Computed values

HSE06 hybrid DFT gives Cs2NaVI6 (P-3m1, no. 164) (+4.5% shear, axes [1-100] and [0001]) a max. atomic spin moment ms of 1.996 μ_B.